{"formula": "4H-SiC", "case": "S_Si center, 4H polytype, charge -1, spin 1/2, on the quasi-cubic site of Si, about Cs symmetry, nucleus: S with 3 C at 1.87 to 1.92 Å, part of the defect, 1.91 Å from the atom with the most spin", "xc": "PBEsol on HSE06 geometries", "remark": "the isotropic part lacks core polarization", "isotropic ³³S hyperfine constant [MHz]": 615, "³³S anisotropic hf interaction constant b (A_parallel = a_iso + 2b) [MHz]": 6.92}